tetragonal intermetallic SrAg3Ga (I4mm) / GGA-PBEsol / N(E) within ~0.2 eV of EF 0.469 states/eV per atom
monoclinic intermetallic Au6In2Bi (C2/m) / BEEF-vdW / N(E) within ~0.2 eV of EF 0.367 states/eV per atom
Ta3NbN4 (Imm2), +1% biaxial strain in the (010) plane / GGA-PBEsol / N(E) within ~0.2 eV of EF 0.053 states/eV per atom / strain energy per atom 5.159 meV/atom / average in-plane stress (tensile positive) 7.831 GPa
tetragonal intermetallic Sr3Zn (P4/mmm) / vdW-DF2 / N(E) within ~0.2 eV of EF 0.976 states/eV per atom / Fermi-surface average of vF 3.200 10⁵ m/s
Hf2SnS5Te (P3m1) / r2SCAN+D3(BJ) (remark: doubtful: the average over energy may be far from the value at the Fermi level itself, and can even change the other way) / N(E) within ~0.2 eV of EF 0.126 states/eV per atom
cubic intermetallic Pt7Pd (Fm-3m), biaxial ε∥ = +2.25%, (001) plane / WC / N(E) within ~0.2 eV of EF 1.923 states/eV per atom
rhombohedral intermetallic PdCu2Cd2 (R-3m) / GAM / N(E) within ~0.2 eV of EF 0.323 states/eV per atom
tetragonal intermetallic BaYPb (I4/mmm) / GAM / N(E) within ~0.2 eV of EF 0.591 states/eV per atom
tetragonal Cu3CS4 (I-42m), [001] axis strained uniaxially by +1% / r2SCAN+D3(BJ)-ATM (remark: doubtful: the average over energy may be far from the value at the Fermi level itself, and can even change the other way) / N(E) within ~0.2 eV of EF 0.622 states/eV per atom
trigonal In3TiSn2N2 (indium titanium tin nitride) (P3m1) / vdW-DF3-opt2 / N(E) within ~0.2 eV of EF 0.447 states/eV per atom
hexagonal Nb4InGaC2 (niobium indium gallium carbide) (P-6m2), biaxial ε∥ = -0.8%, (0001) plane / optB88-vdW / N(E) within ~0.2 eV of EF 0.453 states/eV per atom
MnSn2 (I4/mmm) / GGA-PBEsol (remark: not the ground state) / N(E) within ~0.2 eV of EF 0.784 states/eV per atom / Fermi-surface average of vF 5.250 10⁵ m/s / spin polarisation of the electronic states near the Fermi level -33.61 % / elastic constant C11 87.31 GPa / elastic constant C12 49.65 GPa / elastic constant C13 49.46 GPa